compound; case; method; remark; log10(k_f/s⁻¹) at 200 °C; log10(k_f/s⁻¹) at 300 °C; log10(k_f/s⁻¹) at 400 °C; common logarithm of the rate constant of the back reaction in s⁻¹ per site, at 300 °C and unit coverages
elementary step N2H4* → NH2NH* + H* on EtCp-covered Ru(0001) (1.9 EtCp nm⁻²); 1.59 nm² cell; harmonic transition-state theory on optB88-vdW//rev-vdW-DF2; the same calculation in rev-vdW-DF2 missed its lab check on clean surfaces' barriers; 6.9; 8.0; 8.8; -0.7
bond scission of adsorbed MoF3 that gives MoF2* and F* on molybdenum (111); -; harmonic transition-state theory on r²SCAN+rVV10//rev-vdW-DF2; the same calculation in rev-vdW-DF2 missed its lab check on barriers; 10.3; 10.8; 11.1; 11.0